Calculated properties

W₂CoAg₄Cu [P4/mmm, tetragonal]; SevenNet-0 (machine-learned potential); lowest zone-center optical phonon frequency (negative if imaginary): -71.56 cm⁻¹
Ag₂ZnF₄ [I4/mmm, tetragonal]; BLYP; calculated bandgap: 1.20 eV
Cu₄Si [I4/m, tetragonal], -0.5% uniaxial strain along [110]; r2SCAN meta-GGA; cell length c: 3.675 Å; volumetric mass density: 8.113 g cm⁻³; average distance from each atom to its closest neighbor: 2.464 Å; shortest center-to-vertex distance in the Cu coordination polyhedron: 2.462 Å; longest Cu bond length in the first coordination shell: 2.573 Å [experiment: unstrained Cu4Si (phase not stated): density 7.53 g/cm³]
W8Zn [I4/mmm]; r2SCAN meta-GGA; density of states within about 0.2 eV of the Fermi energy: 0.729 states/eV per atom
Sb₄Te₃ [R3̄m, rhombohedral], +3.6% shear strain between [11-20] and [0001]; DFT (PBEsol); calculated bandgap: 0.00 eV
PdPt₂Si₄ [R3̄m, rhombohedral], -1.6% biaxial strain in the (0001) plane; r2SCAN meta-GGA; atomic volume: 15.6 Å³ per atom
TiW₄ [Fmmm, orthorhombic]; MACE-MPA-0 (machine-learned potential); E_f: -0.04 eV/atom
MgV₂O₅ [Cmcm, orthorhombic], -1.2% uniaxial strain along [001]; HSE06 hybrid DFT; calculated bandgap: 3.51 eV
K₂Tl₃ [I4/mmm, tetragonal]; HISS+SOC (remark: doubtful); density of states within about 0.2 eV of the Fermi energy: 0.103 states/eV per atom
Ti₃PtS₈ [P3̄m1, trigonal], on the lattice of Hf3PtS8; HSE06+D3; calculated Eg^dir: 1.248 eV
ordered Hf₀.₂₅Ti₀.₇₅Se₂ [C2/m, monoclinic], -0.75% biaxial strain in the (001) plane; GFN1-xTB (tight binding) (remark: doubtful: it relaxed to a cell whose proportions differ from the given one's by over 8%); density of states within about 0.4 eV of the Fermi energy: 1.621 states/eV per atom; strain energy: 0.964 meV/atom; mean biaxial stress (tension positive): -0.949 GPa
CoCuP [F-43m]; DFT (PBEsol) (remark: without LO-TO splitting); highest phonon wavenumber at q = 0 (without LO–TO splitting): 365 cm⁻¹
Rb₂HgSnSe₄ [I4̄2m, tetragonal]; DFT-LDA (remark: doubtful); conduction-band effective mass: 0.21 mₑ
LaYPt₄Ni₆ [Immm, orthorhombic], spins ferromagnetic; r2SCAN meta-GGA; magnetic moment per atom: 0.32 μB/atom
NaCaAs [F4̄3m, cubic], on the lattice of NaCaP; HSE06 hybrid DFT; average distance from each atom to its closest neighbor: 2.930 Å; ⟨dNN⟩ (As site, 8-fold coordination): 2.930 Å
TiNbV₂N₄ [P4/mmm, tetragonal]; DFT (PBEsol); atomic volume: 9.3 Å³ per atom
C14H8N2 [P21], at 3 GPa; SCC-DFTB+LJ (tight binding) (remark: doubtful: this method may have relaxed the cell to another structure than the given one); hole effective mass (harmonic mean over directions): 4.882 mₑ
Mn3Fe2Pt [P3m1]; PET-OMat-S (machine-learned potential) (remark: not the ground state); C44: 92.80 GPa; Voigt-Reuss-Hill Poisson ratio ν_VRH: 0.187; polycrystalline longitudinal sound velocity: 5.046 km/s; isotropic aggregate VS: 3.131 km/s; θD^el: 450.9 K
Ce2O2Te [I4/mmm]; HSE06 hybrid DFT; highest spin magnetic moment among all atomic sites: 0.908 Bohr magnetons
Cd₅HgS₅Se [Cm, monoclinic]; PET-OMat-S+D3(BJ) (machine-learned potential) (remark: without LO-TO splitting); highest phonon wavenumber at q = 0 (without LO–TO splitting): 290 cm⁻¹
W₂VSe₄Te₂ [P3m1, trigonal]; rVV10; a-axis length: 3.424 Å; cell length c: 20.78 Å; volumetric mass density: 7.788 g cm⁻³; average distance from each atom to its closest neighbor: 2.625 Å; shortest center-to-vertex distance in the V coordination polyhedron: 2.697 Å; longest V bond length in the first coordination shell: 2.699 Å
Mg₂Pb₂ZnSe₅ [Imm2, orthorhombic]; DFT (PBEsol) (remark: doubtful); hole effective mass (harmonic mean over directions): 0.532 mₑ
purple plague (AuAl₂), -2% uniaxial strain along [110]; MACE-MPA-0 (machine-learned potential); strain energy: 2.959 meV/atom; stress along the uniaxial loading direction (positive for tension): -2.475 GPa
Ag₃InAl₂Se₆ [I4̄2d, tetragonal]; DFT (PBEsol); E_f: -0.50 eV/atom